DFT results

At the DFT-PBEsol level, brownmillerite barium indate ([100] axis strained uniaxially by +2%) shows a maximum first-shell bond length around indium of 2.345 angstrom and a mean ε_trans of -0.761 %.
At the DFT-PBE level, Sc3InAlN5 (Imm2) (-1.5% biaxial strain in the (001) plane) shows a maximum first-shell bond length around indium of 2.314 angstrom and a strain along the (001) plane normal of 0.807 %.
According to DFT-PBE, CuInO (No. 39) ([100] axis strained uniaxially by -1%) has a maximum first-shell bond length around indium of 2.588 angstrom and a mean ε_trans of 0.497 %.
According to DFT-PBE, InSc5N6 (No. 12) (biaxial ε_∥ = +1%, (001) plane) has a maximum first-shell bond length around indium of 2.356 angstrom and a strain along the (001) plane normal of -0.652 %.
At the DFT-PBEsol level, Al2GaIn3N6 (No. 8) (biaxial ε_∥ = -2.4%, (001) plane) shows a maximum first-shell bond length around indium of 2.193 angstrom and a strain along the (001) plane normal of 1.997 %.
At the DFT-r2SCAN level, InBAsSb (Pmm2) (at 3 GPa) shows a maximum first-shell bond length around indium of 2.866 angstrom and a ΔV/V of -4.285 %.
According to DFT-PBE, Sc7InN8 (C2/m) (-0.5% biaxial strain in the (010) plane) has a maximum first-shell bond length around indium of 2.324 angstrom and a strain along the (010) plane normal of 0.248 %.
According to DFT-r2SCAN, Al2InN3 (No. 36) has a maximum first-shell bond length around indium of 2.156 angstrom.
At the DFT-r2SCAN level, InSc4YN6 (No. 38) (biaxial ε_∥ = -1.2%, (001) plane) shows a maximum first-shell bond length around indium of 2.345 angstrom and a strain along the (001) plane normal of 1.399 %.
According to DFT-r2SCAN, Ga2In2SeTe3 (No. 42) (biaxial ε_∥ = +3%, (100) plane) has a maximum first-shell bond length around indium of 2.841 angstrom and a strain along the (100) plane normal of -0.958 %.
At the DFT-PBEsol level, ordered In0.625Ga0.375Te (No. 5) (biaxial ε_∥ = +1.6%, (100) plane) shows a maximum first-shell bond length around indium of 3.257 angstrom and a strain along the (100) plane normal of -0.720 %.
According to rev-vdW-DF2, AgInO (No. 28) ([010] axis strained uniaxially by -0.8%) has a maximum first-shell bond length around indium of 2.176 angstrom and a mean ε_trans of 0.378 %.